First-principles data

compound; space group; case; functional; remark; result
monoclinic hafnium(IV) oxide; -; defect pair of a native O interstitial and a Si-on-Hf substitution (Oᵢ–Si(Hf)), charge -2, on the O site with 3 Hf at 2.04 to 2.14 Å, atom: O with 3 Hf at 2.03 to 2.32 Å and 4 O at 2.42 to 2.63 Å, part of the defect; PBEsol ΔSCF on r2SCAN geometries; such values missed their lab check; O 1s BE shift referenced to the mean over O sites in the pristine host -1.24 eV
wurtzite gallium mononitride; P6₃mc, #186; defect pair of a H interstitial defect and a Ge-on-Ga substitution (Hᵢ–Ge(Ga)), most stable geometry for each charge state; HSE06; not checked against measurements; "change in defect formation energy at -1.5% volumetric strain under hydrostatic deformation, charge state 0 34 meV; change in defect formation energy at +1.5% volumetric strain under hydrostatic deformation, charge state 0 -33 meV; formation energy at -2% (001) biaxial strain relative to the unstrained crystal, q = 0 0 meV; formation energy at +2% (001) biaxial strain relative to the unstrained crystal, q = 0 -8 meV; strain-induced shift in formation energy for the lowest-energy defect orientation, uniaxial stress along [100], -1% strain, q = 0 -7 meV; strain-induced shift in formation energy for the lowest-energy defect orientation, uniaxial stress along [100], +1% strain, q = 0 -16 meV"
ditungsten nitride (W₂N); R3̄m, #166; -; rev-vdW-DF2; -; volume 12.2 Å3/atom
alpha-quartz silicon(IV) oxide; P3₂21, #154; defect pair of a Cu interstitial defect and a C-on-Si substitution (Cuᵢ–C(Si)), charge 0, spin 1/2, about C2 symmetry, nucleus: Cu with 2 O at 1.78 Å and 1 C at 1.91 Å, part of the defect and with the most spin; DD-PBE0 on HSE06 geometries; "transition-metal guests' couplings missed their lab check; much of the isotropic part may be the PAW potential's error; the orbital term is left out, and may be large"; ⁶³Cu isotropic hyperfine constant -238 MHz
ZrO2/SiO2 on Si(001); -; "O atom (bonded to 2 Si at 1.64 to 1.65 Å with an angle of 167°; 2.6 Å into the amorphous SiO2 from the Si/SiO2 interface at the channel's lower face) in a stack"; HSE06 ΔSCF; "atoms' shifts narrowly missed their lab check; one small model of the interface"; O 1s binding energy shift with respect to the average peak position within the amorphous SiO₂ on the upper surface of the channel 0.20 eV
anatase TiO₂ with 3 Sc_Ti + 1 Sc_i per 12 f.u.; -; space group P1, fully optimized lattice, most stable atomic arrangement found, axes referred to ideal anatase with a ≤ b; PBEsol on r2SCAN+rVV10 geometries; this method missed its lab check; "ε_∞ along a 5.84; clamped-ion permittivity along the b axis 5.59; high-frequency dielectric constant along c 5.43"
self-trapped holes (a peroxide at charge +2) in amorphous Ga-Zn oxide (Ga:Zn = 2:1); -; on atoms within a few Å of an O site at the top of the valence band, originally bonded to Ga at 1.86 Å, Zn at 1.88 Å, Zn at 2.00 Å; HISS; "a learned potential made the glass; not checked against measurements, and a related check on crystals missed; one site in one model; includes a lasting rearrangement of the glass"; "(0/2+) defect level below the bottom of the conduction band 2.81 eV; (0/2+) defect level above the top of the valence band 0.98 eV"
CsCl-type ZrRu; -; structure optimized with r2SCAN; r2SCAN + SOC; -; ⟨v_F⟩ 8.10 ×10⁵ m/s